Simulation summary

Cs₂CoF₆ [Fm3̄m], element: Co | r2SCAN+U (U by linear response) | band-gap energy from the r²SCAN meta-GGA corrected only by its own linear-response Hubbard U: 2.94 eV
Na₃Fe₂O₆ [C2], element: Fe | r2SCAN+U (U by linear response) | band-gap energy from the r²SCAN meta-GGA corrected only by its own linear-response Hubbard U: 0.67 eV
CuCl2 [I-42d], element: Cu | r2SCAN+U (U by linear response) | band-gap energy from the r²SCAN meta-GGA corrected only by its own linear-response Hubbard U: 2.08 eV